Calculated properties

crystal; system; theory; remark; C_Q (e²qQ/h) of ¹⁷O [MHz]; quadrupole asymmetry parameter η
amorphous-phase InGaZnO₄; O atom (bonded to 1 In and 2 Ga at 1.91 to 2.28 Å), pristine, quenched model 8; r2SCAN meta-GGA; "such values missed their lab check; a learned potential made the glass"; -4.28; 0.77